Calculations on orthorhombic lithium cobalt orthosilicate in Pmn2_1 with r2SCAN+U yield a density of 3.38 g/cm³ and an energy above competing phases of -31 meV/atom.
Calculations on tetragonal potassium tetraoxorhenate(VII) in I4_1/a with DD-RSH-CAM with spin-orbit coupling yield a calculated band gap of 8.1 eV.